compound	symmetry	lab value	functional	remark	magnetic moment per atom [μB per atom]
YCoGa	Pnma	-	r²SCAN	-	0.00
Fe5CoGa2	P-4m2	-	r²SCAN	-	1.77
Ni9O10	P-1	-	r²SCAN	-	0.00
CsCl-type YIr	-	-	r²SCAN	the magnetic order is undecided	0.00
Y2(SeO3)2(SeO4)	C2/c	-	HSE06	-	0.00
LiFeBO3	C2/c	-	r2SCAN+U	-	0.00
Ca2AlCrO5	Ima2	-	r²SCAN	-	0.00
Fe4Ni15Rh	P4/mmm	-	r²SCAN	-	1.23
Co21Ge2B6	Fm-3m	saturation moment per atom 0.406 μB (Cr23C6 type)	r²SCAN	-	0.85
Ag2In2Te3S	C2	-	r²SCAN	-	0.00
kagome-staircase Mn3V2O8	-	-	r2SCAN+U	the magnetic order is undecided	0.38
YZrCo6B4	Pmmm	-	r²SCAN	the magnetic order is undecided	0.02
SnGe2O6	C2/c	-	r²SCAN	-	0.00
Cr9CoB6	I4/m	-	r²SCAN	-	0.00
ordered Hf0.5Ti1.5C	P-3m1	-	r²SCAN	-	0.00
Au2Bi	Fd-3m	-	r²SCAN	-	0.00